Calculated properties

formula  method  remark  bond dissociation energy at 0 K [eV]
gas-phase dissociation MoCl5(SMe2) → MoCl4(SMe2) + Cl  B2GP-PLYP-D3(BJ)//ωB97X-D3(BJ)  not checked against measurements  1.91